## Ag3Cr2P2S10 (No. 8)
r²SCAN+rVV10 results
density: 3.83 g/cm³
energy above competing phases: 100 meV/atom
cohesive energy: 3.62 eV/atom

## TaFeSi (No. 189)
r2SCAN results
formation energy: -0.52 eV/atom